Computed values

Within DFT (LDA), a Ni$_3$Ga$_2$Sb$_2$(001) slab (space group No. 12) (5.1 Å film) is found to have an electronic DOS in a window of about ±0.2 eV centered on the Fermi energy of 0.833 states/eV per atom.

Within DFT (LDA), a La$_3$Pb$_7$(100) slab (space group No. 65) (9.5 Å film) (remark: doubtful) is found to have an electronic DOS in a window of about ±0.2 eV centered on the Fermi energy of 0.523 states/eV per atom.

a Ru(0001) slab (12.9 Å film) was studied in DFT-PBE, where its electronic DOS in a window of about ±0.2 eV centered on the Fermi energy equals 1.038 states/eV per atom.

TiAl (space group No. 12) was studied in DFT (LDA), where its electronic DOS in a window of about ±0.2 eV centered on the Fermi energy equals 0.654 states/eV per atom and its ⟨v$_F$⟩ equals 3.328 10⁵ m/s.

Within DFT-PBEsol, a L12 Mg$_3$Sn(111) slab (10.3 Å film) (remark: doubtful) is found to have an electronic DOS in a window of about ±0.2 eV centered on the Fermi energy of 0.410 states/eV per atom.

Within DFT-PBEsol, the (11-20) surface of Fe3Ge2 (space group P-6m2) (3.9 Å film) is found to have an electronic DOS in a window of about ±0.2 eV centered on the Fermi energy of 1.174 states/eV per atom, an electron spin polarization in an energy window around E$_F$ of -30.60 % and a largest on-site spin moment of 1.991 μB.

The (11-20) surface of Zr2CSe (space group R-3m) (3.5 Å film) was studied in DFT-PBEsol, where its electronic DOS in a window of about ±0.2 eV centered on the Fermi energy equals 0.821 states/eV per atom.

Within DFT (LDA), a (110)-cut slab of In (about 13 Å thick, with Ag for the outermost In) is found to have an electronic DOS in a window of about ±0.2 eV centered on the Fermi energy of 0.364 states/eV per atom.

a W$_3$Ge$_2$Si$_4$(100) slab (space group No. 12) (16.0 Å film) was studied in DFT-PBE, where its electronic DOS in a window of about ±0.2 eV centered on the Fermi energy equals 0.507 states/eV per atom.

Within DFT-PBEsol, the (10-10) surface of Au2CuSn3 (space group P-3m1) (7.4 Å film) is found to have an electronic DOS in a window of about ±0.2 eV centered on the Fermi energy of 0.557 states/eV per atom.

Within DFT (LDA), In$_2$NAs (space group No. 160) is found to have an electronic DOS in a window of about ±0.2 eV centered on the Fermi energy of 0.191 states/eV per atom and a ⟨v$_F$⟩ of 3.770 10⁵ m/s.

Within DFT-r2SCAN, Ti$_2$TaW$_3$ (space group No. 156) is found to have an electronic DOS in a window of about ±0.2 eV centered on the Fermi energy of 0.962 states/eV per atom.

Pt$_2$AgCu$_3$ (space group No. 38) was studied in rev-vdW-DF2, where its electronic DOS in a window of about ±0.2 eV centered on the Fermi energy equals 0.360 states/eV per atom.

Within SCAN, LiFeP (space group No. 129) is found to have an electronic DOS in a window of about ±0.2 eV centered on the Fermi energy of 0.471 states/eV per atom.

a hexagonal close-packed Al(10$\bar{1}$0) slab (12.3 Å film) was studied in PW91 (remark: doubtful), where its electronic DOS in a window of about ±0.2 eV centered on the Fermi energy equals 0.426 states/eV per atom.

a BaCu$_2$As$_2$(100) slab (space group No. 139) (10.5 Å film) was studied in r2SCAN+D3(BJ), where its electronic DOS in a window of about ±0.2 eV centered on the Fermi energy equals 0.523 states/eV per atom.

Within DFT-PBEsol, a RuPt(11$\bar{2}$0) slab (space group No. 187) (8.2 Å film) is found to have an electronic DOS in a window of about ±0.2 eV centered on the Fermi energy of 1.420 states/eV per atom.

A (10$\bar{1}$0)-cut slab of TaN (about 8 Å thick) was studied in DFT-PBE, where its electronic DOS in a window of about ±0.2 eV centered on the Fermi energy equals 0.405 states/eV per atom.

Within DFT-PBE, a Co$_2$Pd(11$\bar{2}$0) slab (space group No. 164) (6.6 Å film) is found to have an electronic DOS in a window of about ±0.2 eV centered on the Fermi energy of 1.087 states/eV per atom, an electron spin polarization in an energy window around E$_F$ of -66.72 % and a largest on-site spin moment of 1.948 μB.

Within DFT-PBEsol, a VTiSi$_2$(010) slab (space group No. 65) (8.4 Å film) (remark: doubtful: the k-mesh, or the interpolation on it, may be too coarse) is found to have an electronic DOS in a window of about ±0.2 eV centered on the Fermi energy of 0.792 states/eV per atom.

MnP-type NiSi (space group Pnma) was studied in DFT-r2SCAN, where its electronic DOS in a window of about ±0.2 eV centered on the Fermi energy equals 0.263 states/eV per atom.

a L11 PtPd(11$\bar{2}$0) slab (5.6 Å film) was studied in DFT (LDA), where its electronic DOS in a window of about ±0.2 eV centered on the Fermi energy equals 2.039 states/eV per atom.

The (0001) surface of ScAu3 (space group P63/mmc) (7.2 Å film) was studied in DFT (LDA) (remark: doubtful), where its electronic DOS in a window of about ±0.2 eV centered on the Fermi energy equals 0.659 states/eV per atom.

Within DFT-PBE, a MoGe(001) slab (space group No. 198) (10.0 Å film) is found to have an electronic DOS in a window of about ±0.2 eV centered on the Fermi energy of 0.703 states/eV per atom.

Within DFT-PBEsol, an eta-AuSn$_4$(001) slab (space group No. 68) (13.0 Å film) (remark: doubtful) is found to have an electronic DOS in a window of about ±0.2 eV centered on the Fermi energy of 0.477 states/eV per atom.

A (111) film of TiPt3 (about 9 Å thick) was studied in DFT-PBE, where its electronic DOS in a window of about ±0.2 eV centered on the Fermi energy equals 0.498 states/eV per atom.

Within DFT-PBEsol, the (110) surface of MnPdNiAl (space group P4mm) (8.3 Å film) is found to have an electronic DOS in a window of about ±0.2 eV centered on the Fermi energy of 0.472 states/eV per atom, an electron spin polarization in an energy window around E$_F$ of -10.16 % and a largest on-site spin moment of 3.949 μB.

Within DFT (LDA), AlCu (space group No. 12) is found to have an electronic DOS in a window of about ±0.2 eV centered on the Fermi energy of 0.304 states/eV per atom and a ⟨v$_F$⟩ of 9.814 10⁵ m/s.

CuSe (space group No. 129) was studied in DFT-PBE, where its electronic DOS in a window of about ±0.2 eV centered on the Fermi energy equals 0.671 states/eV per atom and its ⟨v$_F$⟩ equals 4.772 10⁵ m/s.

a TiSi(100) slab (space group No. 65) (7.2 Å film) was studied in DFT (LDA) (remark: doubtful), where its electronic DOS in a window of about ±0.2 eV centered on the Fermi energy equals 0.709 states/eV per atom.

tetragonal ZrAl$_3$ was studied in MS2, where its electronic DOS in a window of about ±0.2 eV centered on the Fermi energy equals 0.265 states/eV per atom.

Within DFT-PBE, a Mn$_3$Sn(0001) slab (space group No. 194) (8.5 Å film) is found to have an electronic DOS in a window of about ±0.2 eV centered on the Fermi energy of 1.090 states/eV per atom, an electron spin polarization in an energy window around E$_F$ of -2.87 % and a largest on-site spin moment of 2.600 μB.